amorphous InGaZnO4, Zn atom (bonded to 4 O; 2.91 Å from the defect) at interstitial H (charge +1; as a hydroxyl; nearest metals Zn at 2.5 Å, Ga at 2.5 Å, In at 2.6 Å, Zn at 2.6 Å and In at 2.9 Å) | LAK on r2SCAN geometries (remark: such values missed their lab check; a learned potential made the glass; includes a lasting rearrangement of the glass) | zinc-67 quadrupolar coupling C_Q 21.7 MHz